First-principles data

formula & space group & case & functional & remark & energy of formation [eV] \\
\hline
ordered In₀.₂Ga₀.₆Al₀.₂N & Imm2 & neutral Al vacancy (VAl), 50-atom supercell, referenced to the pure elements & r2SCAN+rVV10 & - & 9.5 \\
HfSn₃S₆Se₂ & Pm & neutral Sn vacancy (VSn) (next to 6 S), 24-atom supercell, referenced to the pure elements & rVV10 & - & 2.9 \\
Sc₂AuAl₃ & R3̄m & neutral Al-on-Sc antisite defect (AlSc), 24-atom supercell, referenced to the pure elements & PET-OMat-S (machine-learned potential) & - & 1.5 \\
PdZn₅ & P6̄2m & neutral Pd vacancy (VPd), 36-atom cell, Pd-rich growth conditions & DFT (r2SCAN) & - & 1.9 \\
Ca₃MgAg₂ & P4/mmm & neutral Ca vacancy (VCa) (8-fold site), 24-atom supercell, referenced to the pure elements & r2SCAN+SOC & doubtful: it includes the strain energy of another functional's geometry & 1.4 \\
KVS₂O₈ & R3̄ & neutral S vacancy (Vac_S), 36-atom supercell, referenced to the pure elements & DFT (PBEsol) & doubtful & 4.3 \\
UBiTe & P4/nmm & neutral Bi vacancy (VBi), 24-atom supercell, referenced to the pure elements & PBEsol+D3(BJ)-ATM & doubtful: it includes the strain energy of another functional's geometry & 0.8 \\
Bi₃SbS₃Te₃ & Cm & neutral Cu interstitial (Cuᵢ), 30-atom supercell, referenced to the pure elements & DFT-LDA & doubtful: it includes the strain energy of another functional's geometry & 0.9 \\